First-principles data

1. FeCo₂AlC [P2/m, #10], molybdenum substituting for iron, 1-in-6 replacement: hybrid DFT (HSE06) (remark: doubtful) substitution energy 0.1 eV
2. Cu₃AsSe₄ [I-42m, #121], sodium substituting for copper (site 2 of 2), 1-in-15 replacement: DFT (PBEsol) substitution energy -0.7 eV
3. LuAuIn [P31m, #157], cadmium substituting for gold (next to 3 In and 6 Lu), 1-in-9 replacement: hybrid DFT (HSE06) (remark: doubtful: it includes the strain energy of another functional's geometry) substitution energy 1.3 eV
4. PdSnSe3, Bi substituting for Se (next to 3 Pd) in a sheet, 1 in 12: hybrid DFT (HSE06) (remark: doubtful: it includes the strain energy of another functional's geometry) substitution energy 0.0 eV
5. MgZr₃N [Pmmm, #47], oxygen substituting for nitrogen, 1-in-6 replacement: DFT (r2SCAN) substitution energy -1.6 eV
6. In₆AlP₆As [R3m, #160], tin substituting for indium (site 1 of 6), 1-in-18 replacement: PET-MAD-S 1.6+D3(BJ) (machine-learned potential) substitution energy 0.8 eV
7. β-B₃Si, palladium substituting for boron (site 2 of 4), 1-in-24 replacement: r2SCAN+rVV10 substitution energy 4.2 eV
8. Ruddlesden–Popper Sr₃Ti₂O₇, sodium substituting for strontium (12-fold site), 1-in-6 replacement: hybrid DFT (HSE06) (remark: doubtful: it includes the strain energy of another functional's geometry) substitution energy 5.5 eV
9. In₅Ga₃P₅Sb₃ [P1, #1], cadmium substituting for gallium (site 2 of 3), 1-in-6 replacement: hybrid DFT (HSE06) (remark: doubtful: it includes the strain energy of another functional's geometry) substitution energy 1.2 eV
10. LaRu₂Ga₂B [P4/mmm, #123], cadmium substituting for gallium, 1-in-8 replacement: DFT (PBEsol) substitution energy 1.3 eV
11. PbSn2ZnS4 [P1], Al substituting for Zn, 1 in 4: rev-vdW-DF2 (remark: doubtful: it includes the strain energy of another functional's geometry) substitution energy -0.4 eV
12. TiAl2 [I41/amd], Nb substituting for Al (next to 8 Al and 4 Ti), 1 in 16: BEEF-vdW (remark: doubtful: it includes the strain energy of another functional's geometry) substitution energy 0.7 eV
13. InBiO₄ [Cmmm, #65], nitrogen substituting for oxygen (next to 2 Bi and 1 In), 1-in-16 replacement: hybrid DFT (HSE06) (remark: doubtful: the cell isn't fully relaxed) substitution energy 4.3 eV
14. Zr₄PtCu [P4/mmm, #123], cobalt substituting for platinum, 1-in-4 replacement: PET-OMat-S (machine-learned potential) substitution energy 1.5 eV
15. La₃MnAlS₇ [P6₃, #173], lutetium substituting for lanthanum, 1-in-6 replacement: DFT (r2SCAN) (remark: not the ground state) substitution energy 1.0 eV
16. TaV₂Si₆ [C222, #21], hafnium substituting for tantalum, 1-in-4 replacement: hybrid DFT (HSE06) substitution energy 0.4 eV
17. SrAg₂SiTe₄ [I222, #23], gallium substituting for silicon, 1-in-4 replacement: DFT (r2SCAN) substitution energy -0.8 eV
18. scheelite-type YVO₄, lithium substituting for vanadium, 1-in-8 replacement: r2SCAN+rVV10 substitution energy 10.6 eV
19. 1T-TiSe₂, scandium substituting for titanium, 1-in-9 replacement: hybrid DFT (HSE06) (remark: doubtful: it includes the strain energy of another functional's geometry) substitution energy -0.6 eV
20. HfZr2PtAu2Al3 [Amm2], Cu substituting for Au, 1 in 8: DFT (PBEsol) substitution energy 0.8 eV
21. Ca₂VIr₃ [P6₃/mmc, #194], titanium substituting for vanadium, 1-in-6 replacement: r2SCAN+SOC substitution energy -0.7 eV
22. Cu3Au-type VIr₃, gold substituting for vanadium, 1-in-8 replacement: hybrid DFT (HSE06) substitution energy 4.0 eV
23. hP12-WB₂, manganese substituting for tungsten, 1-in-16 replacement: DFT (PBEsol) substitution energy 0.3 eV
24. Ag₂Zn₂Sn [P4/mbm, #127], lithium substituting for zinc, 1-in-12 replacement: DFT (PBEsol) substitution energy -0.6 eV